Calculations on Ba2BiRuO6 (space group Fm-3m, cubic) with r²SCAN yield an electron DOS effective mass of 3.8 mₑ, a conduction band effective density of states Nc at 300 K of 1.8e+20 cm⁻³, an energy separation to the next conduction band of the same spin of 0.05 eV, a hole effective mass of 0.25 mₑ, a hole DOS mass mdh of 0.53 mₑ and a hole effective density of states (Nv) at 300 K of 9.6e+18 cm⁻³.
With r2SCAN+rVV10, we obtain for K2CuTaSe4 (space group Fddd) an electron DOS effective mass of 3.9 mₑ, a conduction band effective density of states Nc at 300 K of 1.9e+20 cm⁻³, an energy separation to the next conduction band of 0.00 eV, a hole effective mass of 1.9 mₑ, a hole DOS mass mdh of 4.2 mₑ and a hole effective density of states (Nv) at 300 K of 2.2e+20 cm⁻³.